At the Stillinger-Weber (force field) level, Cd3Hg3S2Se4 (P3m1) shows a C44 of 23.73 GPa, a Poisson's ratio (Voigt–Reuss–Hill average) of 0.295, a polycrystalline longitudinal sound velocity of 3.673 km s⁻¹, a transverse acoustic velocity v_T in polycrystalline form of 1.981 km s⁻¹ and a Debye temperature derived from elastic moduli of 219.7 K. According to DD-r²SCANH, HfTiO6 (Pm) has a calculated minimum direct band gap of 4.889 eV. At the r2SCAN meta-GGA level, CsVOBrCl3 (P1) (+2% biaxial strain in the (100) plane) shows a lowest zone-center optical phonon frequency (negative if imaginary) of 41.14 cm-1. According to DFT (PBEsol), LaPrSc2Pt4Zn2 (C222) has a density of 10.63 g/cc, a mean nearest-neighbor separation of 2.755 Å, a unit-cell edge length a of 5.693 Å, a length of lattice vector b of 12.34 Å, a lattice parameter c of 5.696 Å and an average distance from La to its 8 nearest neighbors of 3.148 Å.